DFT results

| formula | symmetry | theory | minimum optical phonon frequency ω_min at the Γ point (imaginary modes negative) [cm-1] |
|---|---|---|---|
| Sb₂SSe₂ | Cc, No. 9 | PBEsol | 30.72 |